When Mg on Hf's site next to N on O's site in HfO2 in Pca21 (charge +2, spin 1/2, on the O site with 3 Hf at a mean 2.10 Å, about C1 symmetry, nucleus: O with 1 N at 1.36 Å, 2 Hf at 2.24 to 2.39 Å and 1 Mg at 2.36 Å, 1.36 Å from the atom with the most spin) is calculated with DD-PBE0 on HSE06 geometries (remark: the electron may be partly the host's own), the isotropic part of the ¹⁷O hyperfine tensor is -17.4 MHz, the A_dip(¹⁷O) (A∥ = A_iso + 2A_dip) is -24.5 MHz, the oxygen-17 quadrupole coupling constant (QCC) is -12.7 MHz and the spin density integrated over the atom's Voronoi cell is 0.131 electrons.

When a Hf–Cu defect pair (Hf_{Si}–Cu_{i}) in α-quartz silica in P3221 (charge +2, spin 1/2, about C1 symmetry, nucleus: O with 1 Si at 1.65 Å, 1 Hf at 2.00 Å and 1 Cu at 2.08 Å, 2.08 Å from the atom with the most spin) is calculated with r2SCAN on HSE06 geometries (remark: in a test radical the isotropic part was over 25% off the all-electron value), the isotropic part of the ¹⁷O hyperfine tensor is -37.7 MHz and the A_dip(¹⁷O) (A∥ = A_iso + 2A_dip) is -12.7 MHz.

When an Al–Sc defect pair (AlZr–ScZr) in monoclinic zirconia in P21/c (charge -1, spin 1/2, about C1 symmetry, nucleus: O with 1 Al at 2.05 Å, 1 Zr at 2.31 Å and 1 Sc at 2.37 Å, with the most spin) is calculated with HSE06 (remark: this charge is never the stable one), the isotropic part of the ¹⁷O hyperfine tensor is -48.8 MHz, the A_dip(¹⁷O) (A∥ = A_iso + 2A_dip) is -131 MHz, the oxygen-17 quadrupole coupling constant (QCC) is -15.1 MHz, the asymmetry of the EFG tensor is 0.27, the spin density integrated over the atom's Voronoi cell is 0.905 electrons and the integrated s spin density inside the atomic PAW sphere is 0.013 electrons.

When a Pt-for-Hf substitution (PtHf) in HZO (HfZrO4) in Pc (polar orthorhombic phase, Hf and Zr in alternate (001) planes, charge +1, spin 1/2, about C1 symmetry, nucleus: O with 1 Pt at 1.97 Å and 2 Zr at 2.06 to 2.22 Å, 2.91 Å from the atom with the most spin) is calculated with DD-PBE0 on HSE06 geometries, the isotropic part of the ¹⁷O hyperfine tensor is -6.43 MHz, the A_dip(¹⁷O) (A∥ = A_iso + 2A_dip) is -6.26 MHz, the oxygen-17 quadrupole coupling constant (QCC) is -8.12 MHz and the spin density integrated over the atom's Voronoi cell is 0.032 electrons.

When Ca on Y's site next to N on O's site in cubic Y2O3 in Ia-3 (charge -1, spin 1/2, on the Y site with 6 O at a mean 2.28 Å, about C1 symmetry, nucleus: O with 3 Y at 2.23 to 2.29 Å and 1 Ca at 2.31 Å, 3.03 Å from the atom with the most spin) is calculated with HSE06, the isotropic part of the ¹⁷O hyperfine tensor is -4.23 MHz, the A_dip(¹⁷O) (A∥ = A_iso + 2A_dip) is -2.80 MHz, the oxygen-17 quadrupole coupling constant (QCC) is -0.40 MHz, the asymmetry of the EFG tensor is 0.26, the spin density integrated over the atom's Voronoi cell is 0.015 electrons and the integrated s spin density inside the atomic PAW sphere is 0.001 electrons.

We ran PBEsol on HSE06 geometries on a Ga–Cu defect pair (Ga_{Al}–Cu_{i}) in α-alumina (charge 0, spin 1/2, about C3 symmetry, nucleus: O with 3 Al at 1.84 to 2.04 Å and 1 Ga at 1.92 Å, 1.92 Å from the atom with the most spin, mean of 3 alike) (remark: this charge is never the stable one) and found that its isotropic part of the ¹⁷O hyperfine tensor is -43.4 MHz, its A_dip(¹⁷O) (A∥ = A_iso + 2A_dip) is -5.60 MHz, its oxygen-17 quadrupole coupling constant (QCC) is 2.62 MHz and its spin density integrated over the atom's Voronoi cell is 0.036 electrons.

When a Ni-for-Ge substitution (NiGe) in tetragonal germanium dioxide (charge -2, spin 1, about D2h symmetry, nucleus: O with 2 Ge at 1.81 Å and 1 Ni at 1.99 Å, 1.99 Å from the atom with the most spin, mean of 4 alike) is calculated with PBEsol on HSE06 geometries, the isotropic part of the ¹⁷O hyperfine tensor is -28.3 MHz, the A_dip(¹⁷O) (A∥ = A_iso + 2A_dip) is -5.94 MHz and the spin density integrated over the atom's Voronoi cell is 0.063 electrons.

When a Cl–N defect pair (ClO–NO) in beta-gallium oxide in C2/m (charge +1, spin 1/2, on the O site with 3 Ga at a mean 1.91 Å and the O site with 3 Ga at a mean 1.87 Å, about C1 symmetry, nucleus: O with 3 Ga at 1.80 to 1.95 Å, 2.97 Å from the atom with the most spin) is calculated with r2SCAN on HSE06 geometries (remark: in a test radical the isotropic part was over 25% off the all-electron value), the isotropic part of the ¹⁷O hyperfine tensor is -5.48 MHz and the A_dip(¹⁷O) (A∥ = A_iso + 2A_dip) is -4.20 MHz.